DFT results

baddeleyite-type hafnium oxide, Zr_Hf–V_O pair, O site in a shell of 4 Hf, mean radius 2.20 Å, charge states +1 and 0 with net moments of 1 μB and 0 μB respectively, the +1 state being metastable; HISS (remark: such values missed their lab check); vertical photoluminescence energy for electron capture at charge +1: 1.26 eV; vertical electron photoionization energy of the defect in charge state 0: 3.32 eV